crystal & symmetry & functional & E$_{form}$ [eV/atom] \\
\hline
Mg2ZnO3 & I4/mmm & HSE06 hybrid DFT & -2.34 \\